First-principles data

Na2HgSiTe4 (C2), (011) surface by r2SCAN+rVV10 (remark: perhaps lowered by a distortion) -> E$_{surf}$ 0.4 J/m^2
La2MgGeO6 (R-3) by HSE -> theoretical min. direct gap 6.10 eV, theoretical band gap in the presence of spin-orbit coupling 5.98 eV